Within DFT-HSE06, interstitial H in a stack of orthorhombic Hf0.5Zr0.5O2 between TiN(111) electrodes with 5.6 more O per nm² (2.6 Å inside the electrode from interface 1, 6.3×10¹³ per cm²) (remark: one site in one model; run without spin; only its sign was checked against measurements) is found to have a shift of the electron barrier (positive if the effective work function rises) of 0.04 eV.